Calculated properties

Q: What does r2SCAN on HSE06 geometries give for Al on Hf's site next to interstitial H in HfO2 (space group Pca21) (charge +1, spin 1/2, about C1 symmetry, nucleus: Hf with 7 O at 2.04 to 2.23 Å, 2.04 Å from the atom with the most spin) (remark: a lower, rearranged state exists; the electron may be partly the host's own; the isotropic part lacks core polarization)?
A: The isotropic hyperfine coupling constant of ¹⁷⁷Hf is -24.3 MHz and the dipolar ¹⁷⁷Hf hyperfine coupling constant T (A∥ = a<sub>iso</sub> + 2T) is 0.55 MHz.